Computed values

Compound	Space group	Method	Polycrystalline transverse sound velocity [km/s]	Elastic-constant Debye temperature T_D [K]
monoclinic magnesium hafnium zirconium nitride MgHfZr3N5	Cm	MACE-MPA-0 (machine-learned potential)	4.154	603.6